Ga₄Ta₃NbO₁₆ (space group I-42m) | GGA-PBE (remark: doubtful: it includes the strain energy of another functional's geometry) | excess enthalpy over a mechanical mixture of I-4m2 GaNbO₄ and I-4m2 GaTaO₄: 0.250 meV per atom